DFT results

optB88-vdW predicts that a (001) film of La3Ga2Ge4 (about 8 Å thick (on the ordered crystal's own axes), with In for the outermost Ga) has an electron work function of 4.3 eV.